Computed values

We ran binary-encounter-Bethe (BEB) theory on Hartree-Fock orbitals with an ωB97M-V threshold on gaseous Hf(OiPr)2 (name: diisopropoxohafnium) (remark: not checked against measurements; Hartree-Fock's electronic state may differ from DFT's) and found that its total ionisation cross section σ_ion for 8 eV electrons is 0.833 Å², its total ionisation cross section σ_ion for 10 eV electrons is 1.86 Å², its total ionisation cross section σ_ion for 12 eV electrons is 2.68 Å², its total ionisation cross section σ_ion for 15 eV electrons is 4.60 Å², its total ionisation cross section σ_ion for 20 eV electrons is 9.32 Å² and its total ionisation cross section σ_ion for 30 eV electrons is 16.3 Å².
We ran binary-encounter-Bethe (BEB) theory on Hartree-Fock orbitals with an ωB97M-V threshold on gaseous CHI2 (name: diiodomethyl radical) (remark: not checked against measurements) and found that its total ionisation cross section σ_ion for 8 eV electrons is 0.0231 Å², its total ionisation cross section σ_ion for 10 eV electrons is 0.321 Å², its total ionisation cross section σ_ion for 12 eV electrons is 1.56 Å², its total ionisation cross section σ_ion for 15 eV electrons is 3.75 Å², its total ionisation cross section σ_ion for 20 eV electrons is 6.88 Å² and its total ionisation cross section σ_ion for 30 eV electrons is 10.4 Å².
We ran binary-encounter-Bethe (BEB) theory on Hartree-Fock orbitals with an ωB97M-V threshold on gaseous Co(allyl)(CO) (name: (allyl)(carbonyl)cobalt) (remark: not checked against measurements; its ionization threshold is unsure; Hartree-Fock's electronic state may differ from DFT's) and found that its total ionisation cross section σ_ion for 8 eV electrons is 0.115 Å², its total ionisation cross section σ_ion for 10 eV electrons is 0.625 Å², its total ionisation cross section σ_ion for 12 eV electrons is 1.19 Å², its total ionisation cross section σ_ion for 15 eV electrons is 2.06 Å², its total ionisation cross section σ_ion for 20 eV electrons is 4.23 Å² and its total ionisation cross section σ_ion for 30 eV electrons is 7.88 Å².
We ran binary-encounter-Bethe (BEB) theory on Hartree-Fock orbitals with an ωB97M-V threshold on gaseous Ag(C2H4) (name: (ethylene)silver) (remark: not checked against measurements; Hartree-Fock's electronic state may differ from DFT's) and found that its total ionisation cross section σ_ion for 8 eV electrons is 0.726 Å², its total ionisation cross section σ_ion for 10 eV electrons is 1.39 Å², its total ionisation cross section σ_ion for 12 eV electrons is 1.96 Å², its total ionisation cross section σ_ion for 15 eV electrons is 2.98 Å², its total ionisation cross section σ_ion for 20 eV electrons is 5.02 Å² and its total ionisation cross section σ_ion for 30 eV electrons is 7.89 Å².